Q: What does GGA-PBEsol give for the point defect Va_Au⁰ (next to 10 Au and 2 Pt) in Au7Pt [Fm-3m, cubic] (periodic cell with 32 atoms)?
A: The mean density of states in a window of roughly ±0.4 eV centred on E_F is 0.304 states/eV per atom.

Q: What does r2SCAN+rVV10 give for the Ga4NiCo2Ir (10-10) surface [R-3m, rhombohedral] (5.9 Å thin film) (remark: doubtful: it includes the strain energy of another functional's geometry)?
A: The γ_surf is 2.04 J/m^2.

Task: estimate the r2SCAN+D3(BJ) result for Sc4TeSe3Cl4 [Fmm2, orthorhombic].
Answer: mixing enthalpy with respect to Pmmn ScSeCl and Pmmn ScTeCl 11.98 meV per atom

Task: estimate the r²SCAN result for Ni5Pt4Mn4 [I4/m, tetragonal] (remark: not the ground state).
Answer: average volume per atom 13.2 Å³/atom

Q: What does TM give for the InMg5 (100) surface [Amm2, orthorhombic] (9.7 Å thin film)?
A: The work function is 3.57 eV.

Q: What does GGA-PBEsol give for Bi substituting for Si in Ag2CdSiS4 [Pmn21] (1 in 4)?
A: The cell spin magnetic moment is 0.926 μB and the largest local magnetic moment (spin contribution) is 0.142 μB.

Q: What does r2SCAN+SOC give for the point defect Va_W⁰ in Mo3WN2 [P-4m2, tetragonal] (24-site supercell, all Δμ = 0 relative to the elemental phases) (remark: doubtful: it includes the strain energy of another functional's geometry)?
A: The formation energy E_f is 0.69 eV.

Q: What does SevenNet-l3i5 (machine-learned potential) give for AgNi2Zr2 [P4/mbm, tetragonal]?
A: The formation enthalpy is -0.42 eV atom⁻¹.

Task: estimate the GGA-PBEsol result for the (11-20) surface of Sc4SnBiN2 [P-6m2] (5.0 Å film).
Answer: mean density of states in a window of roughly ±0.2 eV centred on E_F 0.943 states/eV per atom

Task: estimate the HISS result for Ga5IrSc3 [P-62m, hexagonal].
Answer: theoretical bandgap energy 0.00 eV

Task: estimate the optB88-vdW result for the NiCo3 (001) surface [Pmmn, orthorhombic] (12.8 Å thin film).
Answer: work function 4.61 eV

Task: estimate the r²SCAN result for the point defect Ni_Fe⁰ (next to 4 Fe and 8 Ni) in Ni6Fe5Cr [C2/m, monoclinic] (periodic cell with 24 atoms).
Answer: average outward displacement of the defect's nearest neighbors -0.021 Å and largest host-atom relaxation distance 0.035 Å